[rev-vdW-DF2] adsorbed Al(CH3)Cl2 on CoAl(110) (mixed Al/Co termination, Al precoverage 13.2 nm⁻²), surface cell area 0.91 nm² (remark: a bond is so stretched that an adsorbate may be little more than its pieces): shortest Al(adsorbate)–Al(surface) bond length = 2.61 angstrom, d_min(Cl–Al), adsorbate Cl to surface Al = 2.42 angstrom, d(Al–C) in the adsorbate = 1.97 angstrom, d(C–H) in the adsorbate = 1.10 angstrom, d(Al–Cl) in the adsorbate = 2.72 angstrom
[rev-vdW-DF2] AlH(CH3) adsorbed on Al-terminated θ-CuAl2(001) precovered with 2.2 dimethylaminopropoxide groups per square nanometre, 1.83 nm² cell, dmap: 1-dimethylamino-2-propoxide (remark: the surface itself rearranges): shortest Al(adsorbate)–Al(surface) bond length = 2.62 angstrom, d_min(H–Al), adsorbate H to surface Al = 1.77 angstrom, d(Al–C) in the adsorbate = 1.99 angstrom, d(C–H) in the adsorbate = 1.10 angstrom, d(Al–H) in the adsorbate = 1.74 angstrom